Simulation summary

Ir3Mg2Sn (space group R-3m, rhombohedral) / r2SCAN / volume magnetization μ_0M: 0.086 T / DOS spin polarization at E_F: -15 %
BBe3Co4 (space group P4/mmm, tetragonal) / r2SCAN / interband ε_2 at 3 eV: 14 / interband ε_2 at 5 eV: 4.6